Simulation summary

compound	symmetry	system	theory	volume [Å³/atom]
InAl₅P₃Sb₃	P3m1	-0.8% biaxial strain in the (0001) plane	PET-OMat-S (machine-learned potential)	25.8
Ga₂S₂Te	R3̄m	-2% biaxial strain in the (0001) plane	LDA	20.1